DFT results

The (010) facet of monoclinic TiCoScSi2 (space group C2/m) (slab thickness = 7.7 Å) was studied in PBEsol, where its surface energy γ equals 2.4 J m⁻².

Within HSE06, a (010)-oriented film of OsMgO4 (thickness ≈ 13 Å, indexed as {110} in the underlying tetragonal cell, Se substituted for the outermost O) is found to have a calculated E_gap of 0.0 eV.

The (100) facet of monoclinic MoCa2O5 (space group C2) (slab thickness = 12.9 Å) was studied in PBEsol, where its ionization potential (IP) equals 5.5 eV.

Within HSE06, monoclinic Zn2HgSe3 (space group Cc) is found to have a smallest interatomic separation of 2.462 Å.

Within r2SCAN, W substituting for Cu in Cu2ZnSnS4 (space group I-42m) (1 in 8) is found to have an a-axis length of 5.457 Å, a cell parameter along the c axis of 10.95 Å, a mean dopant–neighbour distance over the 4 closest atoms of 2.288 Å and an atomic volume change ΔΩ/Ω0 of 2.824 %.

tetragonal MoV8 (space group I4/mmm) was studied in LDA, where its electronic DOS in a window of about ±0.2 eV centered on the Fermi energy equals 1.532 states/eV per atom.

tetragonal Ga4V2Er (space group I4/mmm) was studied in vdW-DF2, where its electronic DOS in a window of about ±0.2 eV centered on the Fermi energy equals 1.211 states/eV per atom, its spin polarization P close to the Fermi level equals -50.85 % and its max. atomic spin moment ms equals 2.582 Bohr magnetons.

Within PBEsol, the (11-20) facet of rhombohedral Ga2In2N3As (space group R3m) (slab thickness = 5.3 Å) is found to have a surface energy γ of 1.0 J m⁻².

monoclinic La8P4Se2S (space group C2/m) was studied in PBEsol, where its electronic DOS in a window of about ±0.4 eV centered on the Fermi energy equals 0.588 states/eV per atom, its modulus of rigidity (Hill average) equals 38.49 GPa, its E_Hill equals 97.70 GPa, its ΔE_mix vs. C2/m La8P4S3 and C2/m La8P4Se3 equals 6.302 meV/atom, its νH equals 0.269 and its isotropic aggregate VP equals 4.651 km s⁻¹.

I substituting for Se (next to 3 Cr and 1 Cu) in CuCr4AlSe8 (space group F-43m) (12.5% I) was studied in AM05, where its total spin moment ms of the cell equals 12.97 Bohr magnetons and its max. atomic spin moment ms equals 3.408 Bohr magnetons.

hexagonal Ti3N (space group P6322) was studied in PBEsol (remark: doubtful: the average over energy may be far from the value at the Fermi level itself, and can even change the other way), where its electronic DOS in a window of about ±0.4 eV centered on the Fermi energy equals 0.761 states/eV per atom.

rhombohedral ordered Sn2.5Ge0.5N4 (space group R-3m) was studied in v2-sregTM, where its effective mass of electrons equals 0.11 mₑ.

Within LDA, the (100) facet of orthorhombic AlInAsSb (space group Pmmn) (slab thickness = 22.5 Å) is found to have an E_vac − EF of 4.3 eV.

Sc substituting for Ta (next to 4 Nb and 4 Ta) in Ta3Nb2 (space group I4/mmm) (1 in 15) was studied in r2SCAN, where its a-axis length equals 3.318 Å, its cell parameter along the c axis equals 16.52 Å, its mean dopant–neighbour distance over the 8 closest atoms equals 2.935 Å and its atomic volume change ΔΩ/Ω0 equals 0.845 %.

Within PET-MAD-S 1.6 (machine-learned potential), Sc at the Ta position (Sc_Ta) in tetragonal MoTaN (space group P4/nmm) (substituted fraction x = 1/8) is found to have a substitution energy of -1.9 eV.

orthorhombic Co7Rh3 (space group Amm2) was studied in LDA (remark: doubtful: it includes the strain energy of another functional's geometry), where its E_form equals 0.1 eV/atom.